DFT results

r2SCAN+rVV10 run on densified amorphous SiO2, one Kr atom, at one cell's bottleneck, in a ring of 7 Si and 7 O atoms, centred 1.91 Å from the nearest atom of the undisturbed glass, closest contact Kr to O 2.63 Å (remark: not checked against measurements; the glass is a bond-switching model) finished: barrier to permeation (highest point of the easiest path through the glass, relative to the free gas) = 3.08 eV, barrier to diffusion (highest point of the easiest path through the glass, relative to the lowest site) = 2.86 eV, zero-point correction to the barrier to permeation = 0.02 eV